Calculated properties

| formula | symmetry | theory | result |
|---|---|---|---|
| Fe₆BC | P2₁/m | r2SCAN | calculated density 7.61 g/cc; energy above the convex hull of competing phases 95 meV atom⁻¹; cohesive energy 5.22 eV atom⁻¹; D(E_F) 0.46 per eV per atom |
| Ag₃Mo₂F₂₀ | P4/m | r2SCAN+U | calculated density 2.62 g/cc |
| LiTiReO₆ | P312 | r2SCAN | calculated density 5.55 g/cc; energy above the convex hull of competing phases 168 meV atom⁻¹; cohesive energy 5.70 eV atom⁻¹ |
| YPd3Ga2 | P6/mmm | r2SCAN | calculated density 8.67 g/cc; cohesive energy 4.49 eV atom⁻¹; D(E_F) 0.53 per eV per atom |